monoclinic HfK2Se3 (space group C2/m); r2SCAN; electronic permittivity by r2SCAN 5.41
CsPbF3 (space group R3c); r2SCAN; electronic permittivity by r2SCAN 2.78
Ba2ZnSe3 (space group Pnma); r2SCAN; electronic permittivity by r2SCAN 5.63
orthorhombic NbLaO4 (space group Cmc21); r2SCAN; electronic permittivity by r2SCAN 5.01
BaHgSbH (space group P3m1); r2SCAN; electronic permittivity by r2SCAN 15.74
trigonal NH4In2I3 (space group P3m1); r2SCAN; electronic permittivity by r2SCAN 5.97
trigonal La2O2Se (space group P-3m1); r2SCAN; electronic permittivity by r2SCAN 5.16
monoclinic La4B5H9O10 (space group C2); r2SCAN; electronic permittivity by r2SCAN 3.33
K2TlAs5S9 (space group P1); r2SCAN; electronic permittivity by r2SCAN 5.71
RbVTeO6 (space group Ima2); r2SCAN; electronic permittivity by r2SCAN 4.42
tetragonal K4TeO5 (space group I4); r2SCAN; electronic permittivity by r2SCAN 2.71
trigonal TlNaTeO3 (space group P31); r2SCAN; electronic permittivity by r2SCAN 4.31
rhombohedral LuYB2O6 (space group R-3); r2SCAN; electronic permittivity by r2SCAN 3.22
tetragonal LiRb2SeI (space group P4/nmm); r2SCAN; electronic permittivity by r2SCAN 3.23
monoclinic RbBr2 (space group C2/m); r2SCAN; electronic permittivity by r2SCAN 3.39
cubic Sn3SeS2 (space group P213); r2SCAN; electronic permittivity by r2SCAN 10.16
CdGeO3 ilmenite; r2SCAN; electronic permittivity by r2SCAN 4.21
trigonal Ag2ThP2 (space group P-3m1); r2SCAN; electronic permittivity by r2SCAN 14.60
orthorhombic CaNaIBr2 (space group Cmcm); r2SCAN; electronic permittivity by r2SCAN 3.22
Sb2(AsO4)(PO4) (space group P-1); r2SCAN; electronic permittivity by r2SCAN 3.55
rhombohedral CsZn2BO3F2 (space group R32); r2SCAN; electronic permittivity by r2SCAN 2.31
monoclinic NbCsB2O6 (space group Cm); r2SCAN; electronic permittivity by r2SCAN 3.22
tetragonal HfRb2I6 (space group P4/mnc); r2SCAN; electronic permittivity by r2SCAN 4.02
orthorhombic BaH2SI2 (space group Pnma); r2SCAN; electronic permittivity by r2SCAN 3.79
rhombohedral ZrSrN2 (space group R-3m); r2SCAN; electronic permittivity by r2SCAN 9.07
orthorhombic Ta2NaRbO6 (space group Amm2); r2SCAN; electronic permittivity by r2SCAN 4.74
trigonal Ga6S7 (space group P3m1); r2SCAN; electronic permittivity by r2SCAN 5.66
beta-Rh2O3; r2SCAN; electronic permittivity by r2SCAN 14.47
TlIF (space group C2/m); r2SCAN; electronic permittivity by r2SCAN 4.16
tetragonal ScSr2O3Cl (space group P4/nmm); r2SCAN; electronic permittivity by r2SCAN 3.59
wurtzite-derived WZn3N4; r2SCAN; electronic permittivity by r2SCAN 6.34
tetragonal Ga2MgTe4 (space group I-4); r2SCAN; electronic permittivity by r2SCAN 7.73